First-principles data

According to r2SCAN, rhombohedral Ir2Cu3 (R-3m) has a net magnetization of 0.00 Bohr magnetons per atom.

At the r²SCAN+rVV10 level, LiMgGeS3 (P-31m) shows a computed band gap of 2.61 eV. As measured, LiMgGeS3 (phase not stated) has a band gap of 3.18 eV.

At the r²SCAN+rVV10 level, rhombohedral Cs2Ba2Te3 (R-3m) shows an enthalpy of formation of -1.65 eV per atom.

At the r²SCAN+rVV10 level, trigonal PbAlVO5 (P3_1) shows a density ρ of 5.17 g/cm^3, a formation energy with respect to competing phases of 84 meV atom⁻¹ and a cohesive energy of the solid of 5.75 eV per atom.

At the r2SCAN level, V_C⁰ in cubic Lu6Zr21C26 (Fm-3m) shows an E_f(V_X) for the most electronegative element X of 0.63 eV and a change in total supercell magnetisation on introducing a vacancy of 0.06 μB.

At the r²SCAN+rVV10 level, the (311) surface of Mg4ON2 (Fd-3m) (remark: may be polar) shows a γ_surf of 1.77 J m⁻².

At the r²SCAN+rVV10 level, tetragonal Ba2AgIn7 (P-4m2) shows a net magnetization of 0.00 Bohr magnetons per atom.

According to r²SCAN+U, rhombohedral Zn2FeAl3O8 (R-3m) has an enthalpy of formation of -2.65 eV per atom.

According to r2SCAN, orthorhombic CoCu2In3 (Cmmm) has a net magnetization of 0.00 Bohr magnetons per atom.

At the HSE06 level, orthorhombic Pd6AsS (Pmc2_1) shows an enthalpy of formation of -0.39 eV per atom.

According to r2SCAN, cubic Ho3Ni6Ge2 (Im-3m) has a density ρ of 9.83 g/cm^3, a formation energy with respect to competing phases of 25 meV atom⁻¹ and a DOS at E_F of 0.29 per eV per atom.

At the RPBE level, the (001) surface of V6Ni20ZnGa (P21/m) (remark: on (001), next to Ni) shows a dissociative adsorption barrier of gas-phase CO2 (RPBE) of 0.95 eV and a RPBE energy of the CO2 dissociation transition state relative to the gas-phase molecule and clean surface of 0.95 eV.

At the DD-r²SCANH with spin-orbit coupling level, hexagonal Ba3(BO3)P (P6_3/mmc) shows a computed band gap of 2.93 eV.

At the r²SCAN+rVV10 level, tetragonal ordered AgGa0.75Al0.25Te2 (P-4) shows an enthalpy of formation of -0.33 eV per atom.

According to r²SCAN+rVV10, the (100) surface of Cs3Ga7Ge6As4 (F-43m) has a γ_surf of 0.81 J m⁻².

According to r2SCAN, the (101) surface of Sr3Zn2Sc2As2O5 (I4/mmm) has a γ_surf of 0.95 J m⁻².

At the r2SCAN level, a cubic Ba3InN(211) slab (Pm-3m) shows a γ_surf of 0.34 J m⁻².

According to r²SCAN, against HSE06's band edges, V_O in fergusonite YNbO4 (C2/c) has an O vacancy donor level below the CBM of 1.41 eV, a depth ΔE of the deepest defect level from the closer of E_c and E_v of 1.96 eV and an acceptor ionisation energy (E_A − E_V) of 4.65 eV.

According to r2SCAN, monoclinic Sr2CaZnGaAsO4 (P2_1/m) has a density ρ of 5.16 g/cm^3, a formation energy with respect to competing phases of 58 meV atom⁻¹ and a cohesive energy of the solid of 4.67 eV per atom.

At the r²SCAN+rVV10 level, BaBe4SnO7 (P63mc) shows a bulk modulus K of 197 GPa.

According to r2SCAN, trigonal GeIrO2 (P-3) has a density ρ of 7.66 g/cm^3, a formation energy with respect to competing phases of 323 meV atom⁻¹, a cohesive energy of the solid of 5.21 eV per atom and a DOS at E_F of 0.33 per eV per atom.

According to r2SCAN, Ti9Fe4Ir3Bi2 (Imm2) has a density ρ of 9.27 g/cm^3, a cohesive energy of the solid of 5.28 eV per atom and a DOS at E_F of 0.537 per eV per atom.

At the r2SCAN level, a hexagonal Mg2PtIn(20-23) slab (P6_3/mmc) shows a workfunction of 3.72 eV.

According to r2SCAN, orthorhombic CsCa3Nb4O13 (Pmc2_1) has an enthalpy of formation of -3.08 eV per atom.